Simulation summary

Calculations on Heusler InPd<sub>2</sub>Y (compare: structure) with PBEsol against the same structure yield a PBEsol energy above the lower-energy polymorph reported for this attempt of 1 meV/atom.

With PBEsol against the same structure, we obtain for CsCl-type AgBr (Pm-3m) (compare: structure) a PBEsol energy above the lower-energy polymorph reported for this attempt of 180 meV/atom.